Computed values

[r²SCAN+rVV10] a CuInP2S6-type monolayer of CuBiP2S6, uniform polarization reversal at fixed lattice, at the transition state (remark: not checked against measurements): shortest Bi-S distance (Bi with 6 neighbors) = 2.76 Å, longest Bi-S distance (Bi with 6 neighbors) = 2.90 Å, shortest Cu-S distance (Cu with 6 neighbors) = 2.30 Å, longest Cu-S distance (Cu with 6 neighbors) = 3.31 Å